First-principles data

With DFT (r2SCAN), we obtain for an O atom (neighbours Ga at 1.88 Å (which has 4 O), In at 2.05 Å (5 O), In at 2.14 Å (3 O); 2.66 Å from the defect) at an O vacancy with one H 2.3 Å away (charge -1; as H on metal; the missing O was bonded to 3 In; the metals nearest to the vacant site are In at 1.5 Å, In at 1.9 Å, In at 2.3 Å, In at 3.1 Å and In at 3.5 Å) in amorphous multicomponent oxide with In, Ga and Zn cations in a mole ratio of 10:1:1 (remark: not checked against measurements; a learned potential made the glass; it may ionize in a larger cell; metals trap two of the electrons, and in HSE06 such forms are almost never as stable as charge +1; without the cell's charged background, about 0.2 eV higher per unit of positive charge; with the core hole its sign may differ) an initial-state oxygen 1s core-electron binding energy minus its mean value in the film without defects of 0.44 eV and a change in the atom's initial-state O 1s binding energy on introducing the defect of -0.41 eV.
Calculations on an O atom (bonded to 1 In and 3 Zn; 3.19 Å from the defect) at interstitial H (charge +1; as a hydroxyl; nearest metals Zn at 2.3 Å, Zn at 2.4 Å, Zn at 2.6 Å, Zn at 2.7 Å and Zn at 2.8 Å) in amorphous In-Zn-O with In:Zn = 1:5 with DFT (r2SCAN) (remark: not checked against measurements; a learned potential made the glass; includes a lasting rearrangement of the glass; without the cell's charged background, about 0.2 eV higher per unit of positive charge; with the core hole its sign may differ) yield an initial-state oxygen 1s core-electron binding energy minus its mean value in the film without defects of -0.12 eV and a change in the atom's initial-state O 1s binding energy on introducing the defect of -0.18 eV.
With DFT (r2SCAN), we obtain for an O atom (bonded to 2 Ga and 2 Zn; 3.10 Å from the defect) at an O vacancy (charge +2; the missing O was bonded to 1 Ga and 2 Zn; nearest metals Zn at 1.9 Å, Ga at 2.4 Å, Zn at 2.4 Å, Ga at 2.7 Å and Zn at 2.8 Å) in amorphous Ga-Zn oxide (Ga:Zn = 1:1) (remark: not checked against measurements; a learned potential made the glass; without the cell's charged background, about 0.2 eV higher per unit of positive charge; with the core hole its sign may differ) an initial-state oxygen 1s core-electron binding energy minus its mean value in the film without defects of 0.14 eV and a change in the atom's initial-state O 1s binding energy on introducing the defect of -0.58 eV.
Calculations on an O atom (bonded to 3 In; 2.47 Å from the defect) at an O vacancy (charge +2; the missing O was bonded to 3 In and 1 Ga; nearest metals Ga at 2.3 Å, In at 2.6 Å, In at 2.6 Å, In at 2.6 Å and Zn at 2.7 Å) in amorphous multicomponent oxide with In, Ga and Zn cations in a mole ratio of 4:1:1 with DFT (r2SCAN) (remark: not checked against measurements; a learned potential made the glass; without the cell's charged background, about 0.2 eV higher per unit of positive charge; with the core hole its sign may differ) yield an initial-state oxygen 1s core-electron binding energy minus its mean value in the film without defects of 0.07 eV and a change in the atom's initial-state O 1s binding energy on introducing the defect of 0.42 eV.
Calculations on an O atom (bonded to 1 Ga and 2 Zn; to 1 Ga and 3 Zn without the defect; 3.79 Å from the defect) at interstitial H (charge -1; as a hydroxyl; nearest metals Ga at 2.5 Å, Zn at 2.6 Å, Zn at 2.6 Å, Zn at 2.9 Å and Ga at 2.9 Å) in amorphous multicomponent oxide with In, Ga and Zn cations in a mole ratio of 1:1:4 with DFT (r2SCAN) (remark: not checked against measurements; a learned potential made the glass; it may ionize in a larger cell; metals trap two of the electrons, and in HSE06 such forms are almost never as stable as charge +1; without the cell's charged background, about 0.2 eV higher per unit of positive charge; with the core hole its sign may differ) yield an initial-state oxygen 1s core-electron binding energy minus its mean value in the film without defects of -0.20 eV and a change in the atom's initial-state O 1s binding energy on introducing the defect of -0.12 eV.
With DFT (r2SCAN), we obtain for an O atom (bonded to 1 In and 2 Ga; 2.49 Å from the defect) at an O vacancy holding two H (charge 0; as two H on metals; the missing O was bonded to 3 Ga; nearest metals Ga at 1.6 Å, Ga at 2.1 Å, Ga at 2.4 Å, In at 3.3 Å and Ga at 3.4 Å) in amorphous In-Ga oxide (In:Ga = 1:1) (remark: not checked against measurements; a learned potential made the glass; includes a lasting rearrangement of the glass; with the core hole its sign may differ) an initial-state oxygen 1s core-electron binding energy minus its mean value in the film without defects of 0.17 eV and a change in the atom's initial-state O 1s binding energy on introducing the defect of -0.33 eV.
With DFT (r2SCAN), we obtain for an O atom (bonded to 4 Ga; to 3 Ga without the defect; 3.50 Å from the defect) at an O vacancy holding one H (charge -1; as H on metal; the missing O was bonded to 3 Ga; nearest metals Ga at 1.6 Å, Ga at 1.7 Å, Ga at 2.2 Å, Zn at 3.3 Å and Ga at 3.5 Å) in amorphous Ga-Zn-O with Ga:Zn = 2:1 (remark: not checked against measurements; a learned potential made the glass; metals trap two of the electrons; without the cell's charged background, about 0.2 eV higher per unit of positive charge; with the core hole its sign may differ) an initial-state oxygen 1s core-electron binding energy minus its mean value in the film without defects of 0.28 eV and a change in the atom's initial-state O 1s binding energy on introducing the defect of -0.14 eV.
Calculations on an O atom (bonded to 2 Ga and 1 Zn; 3.30 Å from the defect) at an O vacancy holding two H (charge 0; as two H on metals; the missing O was bonded to 3 Ga; nearest metals Ga at 1.7 Å, Ga at 1.9 Å, Ga at 2.1 Å, Zn at 2.9 Å and Ga at 3.0 Å) in amorphous Ga-Zn oxide (Ga:Zn = 5:1) with DFT (r2SCAN) (remark: not checked against measurements; a learned potential made the glass; with the core hole its sign may differ) yield an initial-state oxygen 1s core-electron binding energy minus its mean value in the film without defects of -0.18 eV and a change in the atom's initial-state O 1s binding energy on introducing the defect of 0.02 eV.
With DFT (r2SCAN), we obtain for an O atom (bonded to 2 In and 2 Ga; 3.52 Å from the defect) at an O vacancy (charge +2; the missing O was bonded to 4 In; nearest metals In at 2.2 Å, In at 2.4 Å, In at 2.6 Å, Ga at 2.7 Å and In at 2.8 Å) in amorphous multicomponent oxide with In, Ga and Zn cations in a mole ratio of 2:3:1 (remark: not checked against measurements; a learned potential made the glass; without the cell's charged background, about 0.2 eV higher per unit of positive charge; with the core hole its sign may differ) an initial-state oxygen 1s core-electron binding energy minus its mean value in the film without defects of 0.04 eV and a change in the atom's initial-state O 1s binding energy on introducing the defect of 0.09 eV.
With DFT (r2SCAN), we obtain for an O atom (bonded to 3 In and 1 Zn; 2.74 Å from the defect) at interstitial H (charge -1; as a hydroxyl; nearest metals Zn at 2.6 Å, In at 2.6 Å, In at 2.7 Å, In at 2.8 Å and In at 2.8 Å) in amorphous In-Zn-O with In:Zn = 5:1 (remark: not checked against measurements; a learned potential made the glass; it may ionize in a larger cell; metals trap two of the electrons, and in HSE06 such forms are almost never as stable as charge +1; includes a lasting rearrangement of the glass; without the cell's charged background, about 0.2 eV higher per unit of positive charge; with the core hole its sign may differ) an initial-state oxygen 1s core-electron binding energy minus its mean value in the film without defects of 0.48 eV and a change in the atom's initial-state O 1s binding energy on introducing the defect of -0.10 eV.
With DFT (r2SCAN), we obtain for an O atom (neighbours Ga at 1.87 Å (which has 4 O), In at 2.08 Å (5 O), In at 2.11 Å (5 O)) in amorphous In-Ga-O with In:Ga = 1:2 (pristine structure from quench run 8) (remark: not checked against measurements; a learned potential made the glass) an initial-state oxygen 1s core-electron binding energy minus its mean value in the film without defects of -0.04 eV.
Calculations on an O atom (bonded to 3 Ga and 1 Zn; 2.70 Å from the defect) at interstitial H (charge +1; as a hydroxyl; nearest metals Ga at 2.4 Å, Zn at 2.6 Å, Zn at 2.6 Å, Ga at 2.8 Å and Zn at 3.1 Å) in amorphous multicomponent oxide with In, Ga and Zn cations in a mole ratio of 1:3:6 with DFT (r2SCAN) (remark: not checked against measurements; a learned potential made the glass; without the cell's charged background, about 0.2 eV higher per unit of positive charge; with the core hole its sign may differ) yield an initial-state oxygen 1s core-electron binding energy minus its mean value in the film without defects of 0.89 eV and a change in the atom's initial-state O 1s binding energy on introducing the defect of 0.01 eV.